Simulation summary

At the r2SCAN+rVV10 level, a top Hf atom (originally bonded to 6 F) carrying 3 H (the surface has 3 F fewer) on amorphous HfOF2 (1.39 nm² cell) (remark: one site of one small amorphous model) shows an atomic charge of Hf from Bader analysis of 2.57 e, a combined Bader charge of the ligands of -1.64 e, an outward relaxation of the Hf atom of -0.20 Å, a shortest Hf–surface bond length of 2.12 Å and a remaining back-bond count of the Hf atom to the surface of 3.
According to DFT (r2SCAN), hafnium at the lanthanum position in cubic lanthana (Wyckoff 8a site, 6-fold coordinated by O, mean neighbour distance 2.45 Å) has a Bader charge on Hf for defect charge state q = +1 of 2.70 e.